| formula | space group | case | theory | remark | result |
|---|---|---|---|---|---|
| amorphous Si36F8O68 representing fluorosilicate glass (SiOF) with 7 at.% F | - | one NO molecule, lowest-energy site in one cell, centered 2.95 Å from the nearest atom of the pristine glass, shortest contact N–O 2.88 Å | rev-vdW-DF2 on r2SCAN+rVV10 geometries | not checked against measurements; the glass is a bond-switching model; the search can miss sites where the gas takes an electron or reacts | energy of solution from the gas phase (negative if energetically favourable) -0.26 eV |
| N1 Nb1 | P-6m2 | W interstitial defect (W_{i}) | optB86b-vdW on r2SCAN geometries | not checked against measurements | heat of solution of W from bulk tungsten 12.25 eV |
| organosilicate glass (SiCOH) with CH2 as a quarter of its bridges (modelled as Si32C16O48H32) | - | one CH4 molecule, at one cell's lowest site, centred 2.5 Å from the nearest atom of the undisturbed glass, closest contact H to H 2.32 Å | PBE0-D3(BJ) on r2SCAN+rVV10 geometries | not checked against measurements; the glass is a bond-switching model | energy of solution from the gas phase (negative if energetically favourable) -0.31 eV |
| OsAl | Pm-3m | interstitial B, most stable site, B next to 2 Al and 4 Os, B taken from B2H6 with release of H2 | PBEsol on rescaled r2SCAN geometries | not checked against measurements | solution energy E_sol excluding zero-point energy 1.11 eV; ZPE-corrected solution energy (ZPE from r2SCAN) 0.82 eV |